First-principles data

r2SCAN on HSE06 geometries predicts that the complex formed by a hafnium vacancy and an oxygen vacancy (V_{Hf}–V_{O}) in o-hafnium oxide [Pca2₁, orthorhombic] (charge -1, spin 1/2, on the O site with 3 Hf at a mean 2.10 Å, about C1 symmetry, nucleus: Hf with 7 O at 2.06 to 2.25 Å, 3.79 Å from the atom with the most spin) (remark: this charge is never the stable one; the electron may be partly the host's own; the isotropic part lacks core polarization) has a Hf-177 isotropic HFCC of -7.33 MHz and a dipolar ¹⁷⁷Hf hyperfine coupling constant T (A∥ = a_iso + 2T) of 1.16 MHz.